Calculated properties

At the PBEsol level, substitutional Cl on the O site (site 1 of 3) in calcium cobalt oxide Ca2Co3O8 [C2/m, #12] (site fraction 1/16) shows a mean density of states in a window of roughly ±0.4 eV centred on EF of 0.482 states/eV per atom, a spin polarization around the Fermi energy of -57.11 %, a net spin magnetic moment per cell of 5 μB and a maximum local spin moment of 0.689 μB.

At the r2SCAN level, In3P2As(100) surface [C2, #5] (18.9 Å thick) shows a calculated bandgap of 1.08 eV.

According to r2SCAN+D3(BJ), a free-standing 2D crystal of NbWS2Te2 [Cm, #8] (layer count 2) has a mean nearest-neighbour (NN) spacing of 2.521 Å, a thickness t measured between outermost atomic centres of 10.86 Å and an average interlayer distance d of 6.910 Å.

At the LDA level, intermetallic Ba2MgBi2(110) surface [Cmc21, #36] (4.8 Å thick) shows an IP of 2.90 eV.

According to r2SCAN, the (010) surface of LaYCo2 [Amm2] (6.0 Å film) has an electron work function of 3.09 eV.

According to AM05, a neutral In monovacancy (site 2 of 7) in In7GaP5As3 [P3m1, #156] (48-atom host supercell, chemical potentials taken from the elemental phases) (remark: doubtful: it includes the strain energy of another functional's geometry) has an E_f of 3.25 eV.

At the PBEsol level, substitutional Ba on the Th site in thorium rhodium boride ThRh4B4 [P42/nmc, #137] (site fraction 1/4) shows an a of 5.349 Å, a c-axis lattice parameter of 7.498 Å, a doped-site bond distance d_avg, averaged over the 24 nearest neighbours of 3.128 Å and a per-atom volume change ΔV/V0 of 0.707 %.

According to HSE06, substitutional P on the Ge site (site 7 of 7) in Ge7Si [Pm, #6] (site fraction 1/28) has a substitution energy E_sub of 0.70 eV.

At the LDA level, intermetallic Ti2Rh4NiPd [Cmmm, #65] shows a mean density of states in a window of roughly ±0.4 eV centred on EF of 0.908 states/eV per atom.

At the HSE06 level, a (10-10) surface slab of intermetallic SrAl (roughly 12 Å in thickness, outermost Al sites occupied by Zn) shows a mean density of states in a window of roughly ±0.2 eV centred on EF of 0.666 states/eV per atom.

According to HSE06, P substituting for Sb in Ag3SbSe3 [R-3] (1 in 4) has an a of 7.521 Å, a c-axis lattice parameter of 21.32 Å, a doped-site bond distance d_avg, averaged over the 6 nearest neighbours of 2.879 Å and a per-atom volume change ΔV/V0 of 1.260 %.

At the r2SCAN+SOC level, a neutral Ca-on-Pd antisite in Ca3Pd2As4 [C2/m] (36-atom cell, from the pure elements) (remark: doubtful: it includes the strain energy of another functional's geometry) shows an E_f of 0.59 eV.

At the HSE06 level, substitutional Pb on the Sn site (next to 2 Ge and 2 Sn) in tin germanide SnGe3 [P-1, #2] (site fraction 1/8) (remark: doubtful: it includes the strain energy of another functional's geometry) shows a substitution energy E_sub of 0.56 eV.

According to PBEsol+DMFT, a (100) surface slab of intermetallic Pt4Ni5 (thickness ≈ 8 Å, indexed as {110} in the underlying cubic cell, Fe substituted for the outermost Ni) has a largest persistent d-electron local moment in the paramagnet of 2.885 μB and a max. d-shell μ_inst of 3.017 μB.

According to r2SCAN, intermetallic Ti2VMo2(0001) surface [R-3m, #166] (9.0 Å thick) has a mean nearest-neighbour (NN) spacing of 2.561 Å, a geometric slab thickness excluding atomic radii of 7.766 Å and a shortest interatomic distance of 2.515 Å.

At the MACE-MPA-0 (machine-learned potential) level, the (010) surface plane of nickel silver tin antimonide Ni3AgSn2Sb [Cm, #8] (4.1 Å thick) shows a surface formation energy of 0.78 J/m².